At the ωB97M(2)//PBE0-D3(BJ) level, the gas-phase reaction HfMe4 + H2O → HfMe3(OH) + CH4 (remark: not checked against measurements; a structure keeps a stray imaginary mode; the reactants first form a complex; the barrier from the reactants' complex may be much higher) shows an activation enthalpy at 298 K (one step, from separated reactants) of -10.6 kJ/mol.
According to hybrid DFT (HSE06), a substitutional chlorine impurity (Cl_O) in an amorphous oxide of Ga and Zn in the atomic ratio 1:5 (remark: a learned potential made the glass; not checked against measurements; some of its traps are shallow in r2SCAN, and may ionise in a larger cell) has a standard deviation over sites of the transition level (+1/-1) of 0.44 eV.
At the r²SCAN+rVV10 level, the reaction La-O + HF → La-F + H-O of one molecule with one La-O bond in glassy La₂O₃ (at one 2.36 Å bond picked for a low transition state, with the attacked La bonded to 6 O, and the leaving O to 3 La at angles of 106° and 106° to the bond, before the molecule comes) (remark: a learned potential made the glass) shows a Bader charge of the attacked La of 2.07 e and a Bader charge of the leaving O of -1.36 e.
According to r²SCAN+rVV10//rev-vdW-DF2, the SiH₂N(CH₃)₂* fragmentation step giving N(CH₃)₂* + SiH₂* on an W(110) slab (remark: the same calculation in rev-vdW-DF2 missed its lab check) has an activation barrier from the adsorbed reactant of 0.39 eV.